Computed values

r2SCAN+SOC run on Mg4RhPd2Au [R-3m], neutral Au vacancy, 32-atom cell finished: density of electronic states g(E) within roughly 0.4 eV on either side of the Fermi level = 0.355 states/eV per atom
MS-PBEl run on Co6 Nb6 Ta1 [R-3m, #166] finished: density of electronic states g(E) within roughly 0.4 eV on either side of the Fermi level = 0.968 states/eV per atom
DFT-PBEsol run on Bi1 Mg1 Rb1(100) surface [P4/nmm, #129], d_slab = 7.4 Å finished: EA = 3.11 eV
r2SCAN+SOC run on Zr2N [I41/amd], (001) surface, 4.8 Å film finished: density of electronic states g(E) within roughly 0.2 eV on either side of the Fermi level = 0.613 states/eV per atom
hybrid DFT (HSE06) run on Ag1 In1 Nb1 [Cmcm, #63] finished: volume = 18.8 Å³/atom
HISS+SOC run on Ag1 Zn1 Zr4(110) surface [P4/mmm, #123], d_slab = 4.6 Å (remark: doubtful: it includes the strain energy of another functional's geometry) finished: surface energy = 1.85 J m-2
DFT (r2SCAN) run on Al1 As2 Ga5 Sb4 [Pmm2, #25], substitutional tin impurity at the antimony site (SnSb) (site 4 of 4), site fraction 1/8 (remark: doubtful) finished: substitution energy E_sub = 0.94 eV
DFT (r2SCAN) run on Au1 Ni1 Pt4(110) surface [P4/mmm, #123], d_slab = 7.8 Å finished: ⟨d_NN⟩ = 2.658 Å, slab thickness d between the centres of the outermost atoms = 6.217 Å, minimum distance between any two atoms = 2.536 Å
rVV10 run on Pt3 Se7 Te1 Ti1 [Cm, #8] finished: density of electronic states g(E) within roughly 0.4 eV on either side of the Fermi level = 0.315 states/eV per atom
hybrid DFT (HSE06) run on C7 Hf5 Nb1 Ti1 [Cm, #8], neutral niobium-on-hafnium antisite defect (NbHf) (site 5 of 5), supercell size: 42 atoms, reference: pure elements (remark: doubtful: it includes the strain energy of another functional's geometry) finished: E_f = 0.36 eV
DFT-PBEsol run on Ag1 Hf1 Mg1 Ti1 [Cmm2, #35] finished: calculated bandgap = 0.00 eV
HSE12 run on Cu8GaAl2 [P-1] finished: density of electronic states g(E) within roughly 0.4 eV on either side of the Fermi level = 0.200 states/eV per atom
mBEEF run on C4 Hf1 Nb5(100) surface [C2/m, #12], d_slab = 6.6 Å finished: calculated bandgap = 0.00 eV
PET-OMat-S+D3(BJ) (machine-learned potential) run on Al3 Ga5 S1 Se7 [P3m1, #156] finished: VRH shear modulus G = 19.08 GPa, Hill-averaged Young's modulus = 47.39 GPa, single-crystal elastic constant C11 = 97.41 GPa, single-crystal elastic constant C12 = 24.74 GPa, single-crystal elastic constant C13 = 7.95 GPa, single-crystal elastic constant C33 = 36.36 GPa
hybrid DFT (HSE06) run on Al3 Co2 Si1 [Fd-3m, #227] finished: density of electronic states g(E) within roughly 0.4 eV on either side of the Fermi level = 0.261 states/eV per atom
hybrid DFT (HSE06) run on Rh5Ni4 [I4/mmm], (101) surface, 13.2 Å film finished: density of electronic states g(E) within roughly 0.2 eV on either side of the Fermi level = 0.385 states/eV per atom, electron spin polarization in an energy window around E_F = -37.54 %, maximum spin magnetic moment on a single atom = 1.255 Bohr magnetons
SOGGA run on Ba2IrPtGe [P4/nmm] finished: density of electronic states g(E) within roughly 0.4 eV on either side of the Fermi level = 0.419 states/eV per atom
HISS run on Au1 In1 Pd4 [C2/m, #12] finished: density of electronic states g(E) within roughly 0.2 eV on either side of the Fermi level = 0.264 states/eV per atom
hybrid DFT (HSE06) run on AlB2N3 [P63/mcm], sheet, 1 layer finished: EA = 1.30 eV
r2SCAN-L run on Cd3 Pb3 S4 Se2 [Cm, #8], substitutional aluminum impurity at the cadmium site (AlCd) (next to 4 S), site fraction 1/9 (remark: doubtful: it includes the strain energy of another functional's geometry) finished: substitution energy E_sub = -0.42 eV
r2SCAN+rVV10 run on B3 V1(001) surface [C2/m, #12], d_slab = 16.5 Å finished: density of electronic states g(E) within roughly 0.2 eV on either side of the Fermi level = 0.357 states/eV per atom
SOGGA run on Ta2AgAl3 [P63/mmc], (10-10) surface, 4.5 Å film finished: density of electronic states g(E) within roughly 0.2 eV on either side of the Fermi level = 1.023 states/eV per atom
DFT (r2SCAN) run on Ag3 Cu1 Pd4 [C2/m, #12], substitutional mercury impurity at the silver site (HgAg) (next to 4 Ag and 8 Pd), site fraction 1/12 finished: density of electronic states g(E) within roughly 0.4 eV on either side of the Fermi level = 0.503 states/eV per atom
HSE06+D3 run on Al1 Cl6 In1 [C2, #5], isolated sheet, 1L nanosheet finished: cleavage energy E_cl = 0.13 J m-2
DFT-PBEsol run on Al2 S3 [R-3, #148], substitutional germanium impurity at the aluminum site (GeAl) (site 2 of 3), site fraction 1/16 (remark: doubtful: the moment doesn't fit the electron count, so bands are partly filled on this k-mesh) finished: total magnetization of the cell = 0.501 Bohr magnetons, maximum spin magnetic moment on a single atom = 0.107 Bohr magnetons
optPBE-vdW run on B4 Co3 Ni1 [Pm, #6] finished: density of electronic states g(E) within roughly 0.4 eV on either side of the Fermi level = 0.414 states/eV per atom, mixing enthalpy with respect to Pnma CoB and Pnma NiB = -3.978 meV atom⁻¹
DFT (LDA) run on Bi2 Sc6 Zn1(10-10) surface [P-62m, #189], d_slab = 13.5 Å (remark: doubtful: it includes the strain energy of another functional's geometry) finished: surface energy = 1.15 J m-2
hybrid DFT (HSE06) run on B4 Mg1 [Pnma, #62], substitutional yttrium impurity at the magnesium site (YMg), site fraction 1/8 finished: calculated widest gap in the density of states around E_F = 0.223 eV, calculated ε(lowest unoccupied) − ε(highest occupied) = 0.000 eV
r2SCAN+D3(BJ)-ATM+SOC run on Rh2 Ta1(010) surface [Cmcm, #63], d_slab = 11.9 Å finished: density of electronic states g(E) within roughly 0.2 eV on either side of the Fermi level = 0.705 states/eV per atom
DFT (r2SCAN) run on tetragonal SrCuO2, substitutional zinc impurity at the copper site (ZnCu), site fraction 1/8 finished: cell length a = 3.921 Å, lattice constant c = 3.439 Å, average of the 4 shortest interatomic distances from the doping site = 1.993 Å, relative change in volume per atom = 0.530 %
hybrid DFT (HSE06) run on Al1 Fe1 Ga4 [I4/mcm, #140], substitutional indium impurity at the aluminum site (InAl), site fraction 1/4 (remark: doubtful) finished: substitution energy E_sub = 0.58 eV
optB86b-vdW run on Bi1 Rh1 Sr1(010) surface [P21/m, #11], d_slab = 11.3 Å finished: density of electronic states g(E) within roughly 0.2 eV on either side of the Fermi level = 0.679 states/eV per atom